According to DFT (r2SCAN), neutral Th on the Rh site (Th_Rh) in Th-Rh compound ThRh3 (Pm-3m, #221) (cell size N_atoms = 32) has an average outward movement of the atoms coordinating the defect site of 0.068 Å and a maximum host-atom displacement of 0.215 Å.
At the DFT (r2SCAN) level, a neutral B vacancy (V_B) in GaBP2 (R3m, #160) (cell size N_atoms = 28) shows an average outward movement of the atoms coordinating the defect site of -0.321 Å and a maximum host-atom displacement of 1.826 Å.
At the PBE+D3(BJ) level, a neutral Se vacancy (V_Se) (next to 3 W) in tungsten molybdenum selenide WMoSe4 (P-6m2, #187) (24-atom supercell at -1.6% (0001) epitaxial strain) shows an average outward movement of the atoms coordinating the defect site of -0.078 Å and a maximum host-atom displacement of 0.099 Å.
At the DFT-PBEsol level, neutral Nb on the Ta site (Nb_Ta) (site 1 of 2) in tantalum niobium nitride TaNbN2 (Pmm2, #25) (cell size N_atoms = 24) shows an average outward movement of the atoms coordinating the defect site of 0.009 Å and a maximum host-atom displacement of 0.009 Å.